First-principles data

glassy O-Al (40 at.% Al, balance O), calcium replacing aluminum | HSE06 (remark: this method failed its lab check; a learned potential made the glass; the carrier often lies away from the defect) | SD of the (0/-1) level above E_V over sites: 0.35 eV